DFT results

1. MgLiCuSnSTe$_3$ [P1, No. 1]: DFT-HSE06 heat of formation -0.7 eV atom⁻¹
2. MgGaAlSe$_2$TeS [P1, No. 1], P1 order with 67% unlike pairs: PET-MAD-S 1.6 (machine-learned potential) heat of formation -1.0 eV atom⁻¹
3. W$_2$Co$_3$Al [P4/mmm, No. 123]: DFT-HSE06 (remark: doubtful: it includes the strain energy of another functional's geometry) heat of formation 0.1 eV atom⁻¹
4. CrNi$_3$ [Pmmn, No. 59]: DFT-PBEsol heat of formation 0.0 eV atom⁻¹
5. ZnHfO$_3$ [Pnma, No. 62]: DFT-PBEsol heat of formation -2.7 eV atom⁻¹
6. Hg$_6$S$_4$SeTe [P3m1, No. 156]: PET-OMat-S (machine-learned potential) heat of formation -0.1 eV atom⁻¹
7. WMo$_2$CrC$_4$ [Imm2, No. 44], Imm2 order with 67% unlike pairs: DFT-r2SCAN heat of formation -0.1 eV atom⁻¹
8. TiAgCo2 [P4/mmm]: mBEEF (remark: doubtful: it relaxed to a cell whose proportions differ from the given one's by over 8%) heat of formation 0.0 eV atom⁻¹
9. CoPd5 [Cmmm]: MACE-MPA-0 (machine-learned potential) heat of formation 0.0 eV atom⁻¹
10. Fe2Pt3Ni2 [C2/m]: optPBE-vdW (remark: doubtful: it includes the strain energy of another functional's geometry) heat of formation -0.1 eV atom⁻¹
11. V2Ir [Fd-3m]: optB88-vdW (remark: doubtful: it includes the strain energy of another functional's geometry) heat of formation -0.3 eV atom⁻¹
12. NpMn$_2$ [Fd$\bar{3}$m, No. 227]: DFT-PBEsol (remark: doubtful: the run may have ended in a false, metastable or unconverged electronic or spin state) heat of formation 0.2 eV atom⁻¹
13. SnPbS$_2$ [Pmmm, No. 47]: PET-OMat-S (machine-learned potential) heat of formation -0.5 eV atom⁻¹
14. LiB3S5 [P1]: DFT (LDA) (remark: doubtful: it includes the strain energy of another functional's geometry) heat of formation -0.6 eV atom⁻¹
15. Al$_2$Te$_2$S$_3$ [C2/m, No. 12]: rev-vdW-DF2 heat of formation -0.6 eV atom⁻¹
16. Al$_4$S$_2$Se$_3$Te [Pm, No. 6]: HSE06+D3(BJ) (remark: doubtful: it includes the strain energy of another functional's geometry) heat of formation -0.9 eV atom⁻¹
17. GaAl$_4$B$_3$Sb$_8$ [Cm, No. 8]: DFT (LDA) (remark: doubtful: it includes the strain energy of another functional's geometry) heat of formation 0.2 eV atom⁻¹
18. NiSn8 [P-62m]: DFT-HSE06 heat of formation 0.1 eV atom⁻¹
19. MoSeTe [P1]: r2SCAN+D3(BJ) heat of formation -0.4 eV atom⁻¹
20. Ba$_2$PbBr$_3$I$_3$ [P3, No. 143]: DFT-HSE06 heat of formation -1.8 eV atom⁻¹
21. TaNb$_5$C$_3$Se$_6$ [Cm, No. 8]: r2SCAN+D3(BJ) heat of formation -0.9 eV atom⁻¹
22. Rh$_2$CoAl$_3$ [P4/mmm, No. 123]: LAK (remark: doubtful: it includes the strain energy of another functional's geometry) heat of formation -0.9 eV atom⁻¹
23. FeNiTi$_2$O$_6$ [R3, No. 146]: SCAN (remark: doubtful: it includes the strain energy of another functional's geometry) heat of formation -2.6 eV atom⁻¹
24. YBiIn$_2$O$_6$ [P$\bar{6}$m2, No. 187]: LAK (remark: doubtful: it includes the strain energy of another functional's geometry) heat of formation -2.3 eV atom⁻¹
25. AuAgB₂S₄ [I-4, tetragonal]: TM (remark: doubtful: it includes the strain energy of another functional's geometry) heat of formation -0.2 eV atom⁻¹
26. Ba$_3$CaS$_4$ [Pmma, No. 51]: DFT-HSE06 heat of formation -2.2 eV atom⁻¹
27. InB$_5$AsSb$_5$ [P3m1, No. 156]: DFT-HSE06 (remark: doubtful: it includes the strain energy of another functional's geometry) heat of formation 0.3 eV atom⁻¹
28. Pb5CdSn2S8 [Cm]: DFT-PBEsol heat of formation -0.5 eV atom⁻¹
29. Mn$_2$FeNi$_3$ [P4/mmm, No. 123]: DFT-r2SCAN (remark: doubtful: it includes the strain energy of another functional's geometry) heat of formation 0.0 eV atom⁻¹
30. GaVMgO₄ [Imma, orthorhombic]: DFT-PBEsol heat of formation -2.4 eV atom⁻¹
31. Pt$_2$CoSi [Fmmm, No. 69]: PET-OMat-S (machine-learned potential) heat of formation -0.4 eV atom⁻¹
32. Ba$_7$Bi$_3$S$_2$ [I4/mmm, No. 139]: rMS-RPBEl (remark: doubtful: it includes the strain energy of another functional's geometry) heat of formation -1.2 eV atom⁻¹